Calculated properties

Formula  Space group  System  Functional  Result  experimental value
Hg3ZrSe2Cl6  P21/c  -  r2SCAN+rVV10  E_f -1.28 eV per atom  -
Zr2Al3C4  P6_3/mmc  -  r²SCAN  theoretical density 4.79 g/cm^3; energy relative to competing phases -8 meV per atom; cohesive energy per atom 6.45 eV per atom; DOS at the Fermi level 0.10 per eV per atom  Zr2Al3C4 (P63mc): density = 4.73 g/cm³ (ceramic)
K4SnSe4  Pnma  -  r2SCAN, of the electrons alone, at long wavelengths  birefringence 0.016; refractive index 1.947  -
Al2Te2O5(TeO3)2  P1  start: r²SCAN  G0W0 from r2SCAN  minimum direct G0W0 band gap (r2SCAN starting point) 6.35 eV; ΔEg (direct minus fundamental, G0W0 from r²SCAN) 0.07 eV  -